uncovered amorphous Al2O3 surface, ligand transfer O* + SiF4 → O-SiF3* + F*, which hands F to a top Al atom (originally bonded to 3 O), 1.11 nm² cell by r2SCAN+rVV10 (remark: one patch of a glass that a learned potential made; the saddle may be that of another motion) => F-Al distance at the transition state (a bond that the reaction forms) 1.71 Å, Si-O distance at the transition state (a bond that the reaction forms) 1.65 Å, Si-F distance at the transition state (a bond that the reaction breaks) 2.20 Å, lower bound on the transition state's imaginary frequency 76 cm-1